Computed values

[DFT (r2SCAN)] B2Ti [P6/mmm], Cl hopping between interstitial positions, at the highest saddle for diffusion within the (001) plane, Cl next to 4 B and 2 Ti: lower vibrational energy ħω of Cl perpendicular to the migration path (host atoms fixed) = 48 meV, higher Cl vibrational frequency ħω normal to the jump path in a rigid host lattice = 81 meV
[DFT (r2SCAN)] Ti [P63/mmc], Cl migration by the interstitial mechanism, at the highest saddle for diffusion in three dimensions, Cl next to 6 Ti, host Ti displaced off the lattice sites: lower vibrational energy ħω of Cl perpendicular to the migration path (host atoms fixed) = 28 meV, higher Cl vibrational frequency ħω normal to the jump path in a rigid host lattice = 56 meV